harmonic transition-state theory on optB88-vdW//rev-vdW-DF2 predicts that the reaction PtF6* + Al* → PtF5* + AlF* on Pt(111) (remark: the same calculation in rev-vdW-DF2 missed its lab check on barriers; no saddle was found on the path) has a 300 °C reverse rate constant per site at unit coverages, log10(k/s⁻¹) of -15.0.
DFT (PBEsol) gives an isolated W adatom on Cu(111) with 25% Au in the top layer (remark: the same calculation in r2SCAN+rVV10 missed its lab check on metal adatoms; the added element's arrangement is assumed) an adatom adsorption energy, E_ads = E(slab+atom) − E(slab) − E(atom) of -3.642 eV.
HISS predicts that O_i in a-In-Ga-Zn-O (In:Ga:Zn = 1:4:1) (Fermi level at the conduction band minimum, against ½O2) (remark: a learned potential made the glass; not checked against measurements, and a related check on crystals missed) has a standard deviation of the defect formation energy across sites (q = -2) of 0.41 eV.
PBEsol with a finer k-mesh on r2SCAN+rVV10 geometries gives a shorted capacitor of polar (Pca21) ZrO2 (001) between Au(111) electrodes (8 cation planes thick, fcc Au strained to fit the film, abrupt single-domain model, polarization counted from cubic fluorite) (remark: the same calculation in HSE06 missed its lab check; an electrode reconstructed) an n-type SBH (polarization away from the interface) of 2.38 eV, an electron barrier Φe at the interface with positive bound polarization charge of 2.56 eV, a hole SBH at the interface on the tail side of the polarization vector of 1.53 eV and a Φp (P pointing toward the interface) of 1.35 eV.
DFT (r2SCAN) gives the (S_Ge–O_i) defect complex in α-Ge (at the measured lattice, charge +2, Cs symmetry, local vibrational mode: the 2nd highest of 3) a mode kinetic energy fraction on the defect O of 0.59, a kinetic energy distribution (KED) fraction for one germanium atom 1.75 Å from the defect's oxygen of 0.21, a kinetic energy distribution (KED) fraction for one germanium atom 1.80 Å from the defect's oxygen of 0.19 and a vibration angle of the defect's O atom from a ⟨111⟩ direction of 12 °.
r2SCAN+rVV10//rev-vdW-DF2 predicts that SiCl4* → SiCl3* + Cl* on the Ni-terminated (100) surface of δ-Ni2Si (b < a < c setting) with 2.9 PF3/nm² preadsorbed (1.05 nm² cell) (remark: the same calculation in rev-vdW-DF2 missed its lab check on clean surfaces' barriers; the layer rearranges into a higher form than its reference, and a lower one may exist; the saddle is mainly another motion than the bond's breaking) has an activation barrier relative to the adsorbed reactant of 0.52 eV and a reverse activation energy relative to the separately adsorbed products of 1.94 eV.
r2SCAN with HSE06 band edges predicts that Fe_i in Pb2ZrTiO6 in R3m (remark: a lower state may be missing; less sure for a partly filled d or f shell; the host's gap is unsure) has a (4+/3+) CTL above the VBM of 1.28 eV, a (4+/3+) CTL below the CBM of 2.60 eV, a (3+/2+) CTL above the VBM of 2.04 eV, a (3+/2+) CTL below the CBM of 1.84 eV, a (2+/+) CTL above the VBM of 2.69 eV and a (2+/+) CTL below the CBM of 1.19 eV.
HSE06 on r2SCAN+rVV10 geometries predicts that wurtzite AlN with Zn on 16.7% of the cation sites and Zr on 16.7% of the cation sites ((0001) film at +3% biaxial strain, one quasi-random Al32Zn8Zr8N48 cell, uniform polarization reversal through the layered hexagonal structure) (remark: not checked against measurements) has a polarisation switching barrier of 151.2 meV per formula unit.
hybrid DFT (HSE06) predicts that interstitial H near the interface of HfO2 on Si(001) (0.2 Å into the Si from interface 1, the upper (001) face of Si against HfO2, bonded to 1 O at charge +1, bonded to 2 Hf at charge -1) (remark: one site in one model; its depth differs with its charge) has an integrated spin density in charge state +1 of 0.00 μ_B, a length of the shortest bond formed by the H atom, with O, charge state +1 of 0.961 Å and a net atomic charge on the H atom from IAO population analysis, charge state +1 of 0.38 e.
LAK with a full core hole on r2SCAN geometries predicts that an O atom (of a hydroxyl; neighbours Ga at 1.85 Å (which has 4 O), Ga at 1.99 Å (5 O); H at 0.982 Å; 0.98 Å from the defect) at interstitial H (charge +1; as a hydroxyl; nearest metals Ga at 2.3 Å, Zn at 2.5 Å, Zn at 2.6 Å, Ga at 2.6 Å and Zn at 2.8 Å) in amorphous InGaZnO4 (cooled at 270 K/ps) (1 eV broadening, energy scale calibrated to ZnO's measured peak) (remark: such values missed their lab check; a learned potential made the glass; includes a lasting rearrangement of the glass) has an onset energy of the oxygen K-edge NEXAFS spectrum at the 0.25 Mb level of 533.86 eV, an O K-edge XAS centroid (528–548 eV) of 539.99 eV, an oxygen K-edge absorption peak energy (1st of 3 peaks) of 536.2 eV, a hν at the 2nd of 3 O K-edge absorption maxima of 539.8 eV and an energy of the 3rd of 3 absorption maxima at the oxygen K edge of 546.0 eV.
DFT (r2SCAN) gives Fe_Y in rhombohedral YOF in R-3m a Q_Bader(Fe), q = -3 of 0.44 e.
hybrid DFT (HSE06) predicts that a near-interface V_Ga for Si3N4 on polar-face Al0.25Ga0.75N (3.2 Å into the Al0.25Ga0.75N from interface 1, the metal face, (0001), of Al0.25Ga0.75N against Si3N4, at a site bonded to 4 N) (remark: one site in one model) has an integrated spin density in charge state -2 of 1 μ_B, a shortest distance between N atoms on opposite sides of the vacancy, charge state -2 of 3.49 Å and a maximum on-site spin moment from Hirshfeld partitioning, on N, charge state -2 of 0.74 μ_B.